Simulation summary

compound & symmetry & case & method & result \\
\hline
4H-carborundum & - & P-F pair (P_C–F_i), 4H polytype, charge 0, on the C site with 4 Si at 1.88 to 1.90 Å, atom: P with 4 Si at 2.10 to 2.18 Å and 1 F at 2.25 Å, part of the defect & r2SCAN & Bader charge of P (ground state) -1.94 e \\
zinc-blende InP & F-43m & vacancy of In next to a vacancy of P, charge -2, atom: P with 3 In at 2.52 to 2.53 Å, 2.2 Å from the defect & r2SCAN & Bader charge of P (ground state) -0.70 e; change in the Bader charge of P (from the perfect crystal) 0.12 e \\